## ZnInF₆ (space group #148)
DFT (PBEsol) results
bulk modulus B: 17 GPa

## Ru₃Al₅ (space group #187)
optB86b-vdW results
V/N: 14.6 Å^3/atom

## cinnabar (HgS) (space group #154), (11-20) plane strained biaxially by -0.8%
PET-MAD-S 1.6+D3(BJ) (machine-learned potential) results
E(ε) − E(0): 0.536 meV atom⁻¹
average of the two in-plane principal stresses (tension taken as positive): -0.460 GPa

## SO3 (space group P21/c), +0.75% biaxial strain in the (001) plane
DFT (LDA) results
calculated min. direct gap: 5.700 eV

## BaB₂C₂ (space group #140)
r2SCANh results
calculated electronic band gap: 0.53 eV

## LuAlO3 (space group R-3c), on the lattice of LaAlO3
r2SCANh results
calculated electronic band gap: 6.10 eV

## Li₇O₂Cl₃ (space group #139), lattice fixed to that of Li₇O₂Br₃
LDA (VWN) results
calculated min. direct gap: 4.645 eV

## VPd₃ (space group #69)
PBEsol+SOC results
net magnetic moment μ: 0.12 μB/atom

## CaTiN₂ (space group #59)
DFT (PBEsol) results
min. optical phonon freq. at Γ (imag. as negative): 118.8 cm⁻¹
mean phonon thermal conductivity κph at a temperature of 300 K: 7.422 W/(m·K)
mean κ_lat of the monoisotopic crystal at T = 300 K: 7.490 W/(m·K)

## BaMgAg (space group #187)
PET-OMAD-S (machine-learned potential) results
elastic stiffness constant C44: 11.70 GPa
Voigt-Reuss-Hill Poisson ratio ν_VRH: 0.335
longitudinal sound velocity vl (polycrystalline): 2.864 km s⁻¹
isotropic aggregate VS: 1.427 km s⁻¹
Debye temperature (elastic): 150.8 K

## NaBO2 (space group Cc)
DFT (r2SCAN) results
average electron effective mass: 0.60 mₑ

## Hg₃ZnSeTe₃ (space group #25), (001) plane strained biaxially by +1.6%
PET-OMAD-S (machine-learned potential) results
min. optical phonon freq. at Γ (imag. as negative): 19.38 cm⁻¹

## Fe2P2O7 (space group C2/m)
DFT (PBEsol) results
ΔEf: -1.78 eV atom⁻¹

## zinc-blende HgSe (space group F-43m), -1% biaxial strain in the (111) plane
DFT (r2SCAN) results
E(ε) − E(0): 1.516 meV atom⁻¹
average of the two in-plane principal stresses (tension taken as positive): -0.808 GPa

## ScInF₄ (space group #15)
DFT (PBEsol) results
static k value: 20.2

## ScZr2Al (space group I-4m2)
PET-OMAD-S (machine-learned potential) results
V/N: 20.5 Å^3/atom

## HfPt2Se5Te (space group Cm)
r2SCAN+SOC results
calculated electronic band gap: 0.46 eV

## Pt2Cu5Ni (space group I4/mmm), -2% biaxial strain in the (100) plane
BEEF-vdW results
remark: doubtful: the average over energy may be far from the value at the Fermi level itself, and can even change the other way
density of states N(E) averaged over approximately EF ± 0.2 eV: 0.721 states/eV per atom

## LaInO (space group #129)
r2SCAN+rVV10 results
ΔEf: -2.30 eV atom⁻¹

## LaScCu₂O₂Te₂ (space group #99)
BLYP+U results
remark: doubtful
harmonic mean of the directional hole effective masses: 0.450 mₑ

## NaSrAs (space group #216)
DFT (PBEsol) results
calculated min. direct gap: 1.480 eV

## Mo5IrAl2 (space group P-4m2)
r2SCAN+SOC results
V/N: 15.0 Å^3/atom

## Tl₂Se₃ (space group #15)
GAM results
remark: doubtful: it includes the strain energy of another functional's geometry
ΔEf: 0.15 eV atom⁻¹

## Pb₅S₂Se₂Te (space group #160)
HLE16 results
remark: doubtful
average electron effective mass: 0.24 mₑ

## Li₂O (space group #62), ε = +1% along [010], all other strain components zero
HSE06+BSE results
exciton binding energy (lowest direct state): 0.935 eV
energy of the first bright exciton: 6.450 eV
real part of the complex refractive index at 589 nm with excitonic effects: 1.811
expt.: unstrained Li2O (antifluorite (C1), Fm-3m): refractive index 1.644 (at 589 nm)

## Ru3CuAl2 (space group P4/mmm)
hybrid DFT (HSE06) results
V/N: 13.0 Å^3/atom

## ZrIr₂As₂ (space group #139)
DFT (PBEsol) results
remark: without LO-TO splitting
highest Γ-point phonon frequency: 294 cm⁻¹

## Au₂AgSn (space group #123)
MACE-MPA-0 (machine-learned potential) results
shear modulus (VRH average): 12.56 GPa
polycrystalline Young's modulus (Hill): 35.86 GPa
elastic stiffness constant C11: 85.14 GPa
elastic stiffness constant C12: 78.57 GPa
elastic stiffness constant C13: 77.43 GPa
elastic stiffness constant C33: 128.5 GPa

## In₄GaP₅ (space group #82)
DFT (LDA) results
calculated electronic band gap: 0.58 eV
expt.: Ga0.2In0.8P (alloy, F-43m): band gap 1.54 eV (single crystal, 300 K, direct, absorption)

## HfRhPtAu (space group #47)
DFT (LDA) results
ΔEf: -0.89 eV atom⁻¹

## Hf₅Ga₂C₃ (space group #166), pressure: 8 GPa
DFT (PBEsol) results
calculated electronic band gap: 0.00 eV

## Y₄In₃GaSe₂ (space group #6)
DFT (PBEsol) results
ΔEf: -1.01 eV atom⁻¹